First-principles data

Calculations on Si-site Fe (Fe(Si)) in beta-trisilicon tetranitride (charge -2, spin 2, about Cs symmetry, nucleus: Si with 4 N at 1.65 to 1.76 Å, 3.02 Å from the atom with the most spin, mean of 2 alike) with HSE06 (remark: the isotropic part lacks core polarization) yield a principal ²⁹Si hyperfine value (smallest in size) of -0.65 MHz, a principal ²⁹Si hyperfine value (middle in size) of -0.81 MHz and a principal ²⁹Si hyperfine value (largest in size) of -2.46 MHz.
With HSE06, we obtain for substitutional Sc (Sc(Si)) in diamond cubic elemental silicon (space group Fd3̄m, No. 227) (charge 0, spin 1/2, about Cs symmetry, nucleus: Si with 4 Si at 2.32 to 2.36 Å, 2.32 Å from the atom with the most spin) (remark: sensitive to the k-mesh; rough, as it's sensitive to the k-mesh; the isotropic part lacks core polarization) a principal ²⁹Si hyperfine value (smallest in size) of 2.67 MHz, a principal ²⁹Si hyperfine value (middle in size) of 9.16 MHz and a principal ²⁹Si hyperfine value (largest in size) of 12.1 MHz.